Calculated properties

Ir(111), with a quarter layer of O in fcc hollows (2×2), surface Ir atom (bonded to 9 Ir, and to Cl of the adsorbate; 1.2 Å below the adsorbate-free surface's top heavy atom; one of 2 alike) beside intact adsorbed NbCl5, coverage 0.98 per nm² | RPBE ΔSCF on r²SCAN+rVV10 geometries (remark: its lab check passed, but had no case like this; partly dissociated, with a bond stretched by over 18%; at best metastable, as a reacted form is lower; a bond of the surface opens) | binding energy of the Ir 4f7/2 photoemission line (zero at the Fermi level, calibrated using one measured line): 60.51 eV | Ir 4f7/2 binding energy shift relative to the substrate peak: -0.30 eV